r2SCAN+rVV10 run on Mn/1T-HfS2 monolayer (single adatom) (remark: may depend on the cell and k-mesh) finished: distance to the nearest S atom (at its lowest site) = 2.27 Å, height above the clean surface's outermost atom (at its lowest site) = 0.80 Å, Bader charge (at its lowest site) = 0.98 e, magnitude of its Hirshfeld spin moment (at its lowest site) = 3.91 μB
r2SCAN+rVV10 run on single Ru adatom supported on a MoS2 monolayer sheet finished: distance to the nearest S atom (at its lowest site) = 2.24 Å, height above the clean surface's outermost atom (at its lowest site) = 1.20 Å, Bader charge (at its lowest site) = 0.42 e, magnitude of its Hirshfeld spin moment (at its lowest site) = 1.29 μB